Sc4SiGe3O14 [R-3m]; OFR2 (remark: doubtful: it includes the strain energy of another functional's geometry); mixing energy relative to Sc₂Si₂O₇ and Sc₂Ge₂O₇ in the Fd-3m structure: 1.889 meV/atom